The reaction C6H6N* + H2O → aniline + OH* at a full inhibitor layer of aniline (bound by aniline + OH* → C6H6N* + H2O; 4.2 per nm²) on OH-covered Cu₂O(100) (5.6 bridging OH per nm²), a model for native Cu oxide (1.43 nm² cell) was studied in HSE06-D3(BJ)//r2SCAN+rVV10 (remark: r2SCAN+rVV10 missed its lab check on layers' densities and losses), where its E(separated products) − E(separated reactants) equals 0.76 eV.
A pair made of substitutional sodium on the zinc site and interstitial hydrogen in zinc blende ZnS (charge 0, C3v symmetry, local vibrational mode: the 7th highest of 8, mostly of atoms other than the defect's H and Na, in a phonon gap) was studied in r2SCAN meta-GGA, where its proportion of the vibrational mode's kinetic energy carried by an S neighbour 2.53 Å away from the Na of the defect (greatest share of 3 such neighbours) equals 0.18, its fraction of the mode's kinetic energy on an S atom 2.53 Å from the defect's Na (2nd largest fraction among 3 such atoms) equals 0.17, its fraction of the mode's kinetic energy on an S atom 2.53 Å from the defect's Na (3rd largest fraction among 3 such atoms) equals 0.17, its fractional contribution of the defect's sodium atom to the kinetic energy of the mode equals 0.08, its largest single-atom fractional contribution to the mode kinetic energy among the 3 Zn neighbors 2.81 Å away from the Na of the defect equals 0.07 and its 2nd largest fractional contribution to the mode kinetic energy among the 3 Zn neighbours 2.81 Å away from the Na of the defect equals 0.07.
Within r2SCAN ΔSCF on HSE06 geometries, a Hf atom (bonded to 5 O at 1.94 to 2.32 Å and 1 Zr at 3.38 Å; 1.8 Å from the defect's centre; 1.5 Å into the orthorhombic Hf0.5Zr0.5O2 from the interface) at an O vacancy (charge -2; 1.8 Å into the orthorhombic Hf0.5Zr0.5O2 from the interface) in a stack of orthorhombic Hf0.5Zr0.5O2(100) on amorphous SiO2 (remark: atoms' shifts narrowly missed their lab check; one small model of the interface; the alloy is an ordered stand-in; the frozen core made Hf's shifts 21% too large in test molecules) is found to have a Hf 4f core-level shift relative to the same atom in the defect-free structure of -1.91 eV.
Within LDA on r2SCAN+rVV10 geometries, an M-phase (P21/c) Hf₀.₅Zr₀.₅O₂ (-111) film with 6 layers of metal ions and vacuum on both sides (Hf and Zr in alternate planes, bare, doped with 2 La for Hf and 1 O vacancy per 44 Å² cell, dopants in the outermost cation layer) (remark: the same calculation in r2SCAN+rVV10 missed its lab check) is found to have an energy of segregation from the slab's innermost layers (negative when energetically favourable) of -1.463 eV per La.
Within r2SCAN+rVV10//rev-vdW-DF2, H2 adsorbed on Mo(110) precovered with 5.3 Cl per nm² (1.12 nm² cell) (remark: the same calculation in rev-vdW-DF2 missed its lab check on clean surfaces) is found to have an adsorption energy, with more negative values meaning stronger binding of -0.24 eV.
free-electron attachment to vapor-phase C₂H₃Cl releasing one hydrogen atom and leaving CHClCH⁻ as a loosely bound adduct of its fragments (parent molecule: chloroethylene) was studied in r2SCAN-D4//ωB97X-D3(BJ) (remark: not checked against measurements), where its 0 K thermochemical threshold energy equals 1.68 eV.
a single Ir adatom at a type-A step edge (square microfacet) of Co(0001) was studied in r2SCAN+rVV10 (remark: this method missed its lab check on metal adatoms), where its E_ads(step foot) relative to the gas-phase atom (negative = exothermic) equals -6.887 eV.
An O atom (bonded to 2 In and 2 Zn; 3.22 Å from the defect) at an O vacancy holding one H (charge -1; as H on metal; the missing O was bonded to 2 In, 1 Ga and 1 Zn; nearest metals In at 2.0 Å, Zn at 2.0 Å, Ga at 2.5 Å, In at 2.6 Å and Zn at 3.1 Å) in amorphous In-Ga-Zn oxide (In:Ga:Zn = 1:3:6) was studied in LAK on r2SCAN geometries (remark: such values missed their lab check; a learned potential made the glass; the structure isn't a minimum in HSE06; metals trap two of the electrons, and in HSE06 such forms are almost never as stable as charge +1; includes a lasting rearrangement of the glass), where its ¹⁷O quadrupole coupling constant (C_Q) equals -0.67 MHz.
Within RPBE//rev-vdW-DF2, the reaction Ru(dmbd)(CO)3* → Ru(CH3C(CH)C(CH2)CH3)(CO)3* + H* on Ru(10-11) (dmbd: 2,3-dimethylbutadiene) (remark: this method puts whole depositions too far uphill) is found to have an energy of reaction with all species adsorbed separately of -0.52 eV.
Within HSE06 on r2SCAN+rVV10 geometries, α-PbO₂-structured TiO₂ with 1 La_Ti and 1 Ta_Ti substitutions in 8 formula units (lowest arrangement found, stress-free) (remark: the same calculation in r2SCAN+rVV10 missed its lab check; the rutile cell is partly reconstructed; the α-PbO2-type cell is partly reconstructed; these methods wrongly put other TiO2 phases below rutile; the α-PbO2-type cell's phonons weren't tested) is found to have a total energy referenced to the rutile polymorph of -42.8 meV per formula unit.
Within ωB97M-V/SMD//B3LYP-D4 with no outer waters, aqueous [Ru(C2H4NO2)(H2O)4]²⁺ (octahedral, doublet, ligand bound by 1 O on N and 1 carbonyl O, protonated at amide N; ligand, in any protonation state: acetohydroxamate) is found to have a Ru IAO atomic charge of 1.34 e, an intrinsic atomic orbital charge on the acetohydroxamate ligand of -0.21 e, an IAO group charge averaged over the water ligands of 0.22 e, an IAO charge on the most positive H of 0.452 e and an electron spin population at the ruthenium centre of 0.81.
Within HSE06 hybrid DFT, O-deficient orthorhombic Pca2_1 Hf₀.₇₅Zr₀.₂₅O₂ with uncompensated vacancies on 4.69% of the O sites (stress-free, one quasi-random Hf24Zr8O61 cell) (remark: not checked against measurements) is found to have a lattice parameter a of 5.244 Å, a unit-cell parameter b of 5.037 Å and a lattice constant c of 5.051 Å.
Within ωB97M-V/SMD//B3LYP-D4 with 12 explicit outer waters plus a DLPNO-CCSD(T) correction found without them, the aqueous equilibrium C5H9NO4 ⇌ C5H8NO4⁻ + H⁺ (ligand, in any protonation state: L-glutamate) (remark: the method's mean absolute error on like measurements is 1.0 log units) is found to have a pK_a at 25 °C of 4.2.
Within DFT-LDA, aluminum-doped ZrO₂ in the polar Pca2_1 phase, Al on 6.25% of cation sites with compensating V_O on 1.56% of O sites ((001) film at -2% biaxial strain, one quasi-random Zr30Al2O63 cell, single domain, axis 1 the long one and 3 along the polarization as counted from fluorite) (remark: not checked against measurements) is found to have an elastic tensor component C11 of 418 GPa, an elastic tensor component C22 of 410 GPa, an elastic tensor component C33 of 433 GPa, an elastic tensor component C23 of 158 GPa, an elastic tensor component C13 of 142 GPa and an elastic tensor component C12 of 196 GPa.
Within LDA on r2SCAN+rVV10 geometries, an unsupported (110) slab of rutile TiO₂ (space group P42/mnm) containing 4 cation layers (at -2% biaxial strain, bare) (remark: not checked against measurements; these methods wrongly put other TiO2 phases below rutile) is found to have an energy relative to the bulk rutile (P42/mnm) phase without strain of 210.7 meV per cation and an energy of the equally strained crystal that it was cut from relative to the bulk rutile (P42/mnm) phase without strain of 5 meV per cation.
Within PBE0-D3(BJ)//ωB97X-D3(BJ), the gas-phase dissociative ionization e⁻ + GaH3(OMe2) → GaH2(OMe2) + H⁺ + 2 e⁻ (remark: not checked against measurements) is found to have a 0 K thermochemical threshold energy of 17.02 eV.